First-principles data

According to HSE03, Mg<sub>2</sub>HgZn<sub>2</sub>Se<sub>5</sub> in No. 160 has a calculated smallest direct gap of 1.308 eV and a hole mass (harmonic mean over directions) of 0.354 m_e.

At the DFT (PBEsol) level, BaCaAsF in No. 129 shows a calculated smallest direct gap of 1.657 eV.

According to HISS+SOC, Rb<sub>3</sub>CoH<sub>6</sub> in No. 225 has a calculated smallest direct gap of 5.370 eV.

At the HISS level, the (0 0 1) facet of In<sub>2</sub>GaAlSe<sub>6</sub> in No. 15 (10.5 Å thin film) shows a calculated smallest direct gap of 2.717 eV.